DFT results

GaN(10-10) carrying 1.0 × 10¹⁴ HF cm⁻² on a termination of one OH per top Ga and one H per top N, 0.99 nm² cell by r2SCAN+rVV10 (remark: a rebuilt layer, which a real surface needn't reach) => vacuum-level shift ΔE$_{vac}$ from the unmodified surface, with the slab-interior potential as reference 0.07 eV